{"formula": "beta-trisilicon tetranitride", "sg": "P63/m", "case": "Mn replacing Si, charge +1, spin 1, about Cs symmetry, nucleus: N with 2 Si at 1.75 to 1.76 Å and 1 Mn at 1.78 Å, 1.78 Å from the atom with the most spin, mean of 2 alike", "xc": "DD-PBE0 on HSE06 geometries", "isotropic hyperfine parameter A_iso of ¹⁴N [MHz]": -2.65, "¹⁴N anisotropic hyperfine constant b (A∥ = a + 2b) [MHz]": 2.11, "CQ(¹⁴N) [MHz]": -1.95, "local spin population from Voronoi analysis [electrons]": 0.026}
{"formula": "gallium mononitride", "case": "B replacing Ga adjacent to interstitial N, charge +2, spin 1/2, about Cs symmetry, nucleus: N with 2 N at 1.39 Å and 1 B at 1.45 Å, part of the defect and with the most spin", "xc": "PBEsol on HSE06 geometries", "isotropic hyperfine parameter A_iso of ¹⁴N [MHz]": 19.5, "¹⁴N anisotropic hyperfine constant b (A∥ = a + 2b) [MHz]": 27.9, "CQ(¹⁴N) [MHz]": 4.23, "local spin population from Voronoi analysis [electrons]": 0.449}